First-principles data

Q: What does r2SCAN+rVV10 give for the reaction Co(CO)2* + H2 → Co(CO)(H2)* + CO on TiN(111), with a full layer of O in the places of the next N, and H on one O in three, carrying the product of O-H* + CoCp(CO)2 → O-Co(CO)2* + CpH (0.93 nm² cell) (remark: the precursor's own reaction is doubtful)?
A: The dTS(Co–H) of the bond formed in the reaction is 1.54 Å, the Co–C separation at the saddle point for the bond that breaks is 2.77 Å, the lower limit on the imaginary-mode wavenumber at the TS is 64 cm⁻¹ and the ΔZPE‡ relative to the separated reactants is 0.13 eV.

Task: estimate the r2SCAN+rVV10 result for the reaction Co(C5H5)(CO)* + H2 → Co(C5H5)(CO)(H2) (which leaves the surface, with the co-reactant's H-H bond parted) on amorphous Si3N4 with 4.3 NH2 and 4.3 NH per nm², carrying the product of CoCp(CO)2 → Co(C5H5)(CO)* + CO (cell footprint 1.16 nm²) (remark: a structure isn't fully relaxed; its electronic state is in doubt; one patch of a glass that a learned potential made; the precursor's own reaction is doubtful; the slab has a lower form).
Answer: dTS(Co–H) of the bond formed in the reaction 2.22 Å, Co–N separation at the saddle point for the bond that breaks 2.62 Å, lower limit on the imaginary-mode wavenumber at the TS 483 cm⁻¹ and ΔZPE‡ relative to the separated reactants 0.05 eV